When AuCuSn2 (space group P3m1) is calculated with DFT (PBEsol), the formation energy is -0.16 eV per atom.
We ran BLYP on monoclinic SiSn (space group Pm) (remark: doubtful: it includes the strain energy of another functional's geometry) and found that its formation energy is 0.24 eV per atom.